According to transition-state theory on r²SCAN+rVV10, the reaction Si-H + H2O → Si-OH + H2 of one molecule with one Si-H bond in hydrogenated a-Si containing 10 atomic percent hydrogen (represented by H12Si108) (at one 1.5 Å bond picked as typical, with the attacked Si bonded to 2 H and 2 Si, and the leaving H to 1 Si) (remark: not checked against measurements; a learned potential made the glass; no tunnelling or back reaction) has a log10(A/s⁻¹) at 25 °C (ZPE term included in A) of 14.4, a log10 of the reaction rate constant k in s⁻¹ at 400 °C, starting from the molecular precursor state beside the bond of 3.2, a log10(A/s⁻¹) at 400 °C (ZPE term included in A) of 13.0, a log10 of the reaction rate constant k in s⁻¹ at 900 °C, starting from the molecular precursor state beside the bond of 6.9 and a log10(A/s⁻¹) at 900 °C (ZPE term included in A) of 12.6. At the r²SCAN+rVV10 level, HfCl4 adsorbed on hydroxylated tetragonal SrTiO3(001), SrO-terminated, with 3.3 OH bridging two Sr and 3.3 lattice OH per nm² (coverage 0.83 per nm², intact) (remark: the real surface's reconstruction is left out; the surface is metastable, as it has a lower form; a bond of the surface opens) shows a surface distortion energy of 2.34 eV, an E(adsorbate in adsorbed geometry) − E(relaxed free adsorbate) of 2.49 eV, an interaction energy of the deformed adsorbate and surface of -9.03 eV, a dispersion component of the adsorption energy from the nonlocal correlation functional of -0.58 eV, a ΔZPE_ads of 0.03 eV and a maximum adsorbate vibrational wavenumber (harmonic approximation) of 317 cm-1.